First-principles data

[HSE06] Al3 In1 P4 (space group #38), (100) plane strained biaxially by -2%: calculated E_g^dir = 2.123 eV
[LAK] TiP-type HfAs: heat of formation = -0.98 eV/atom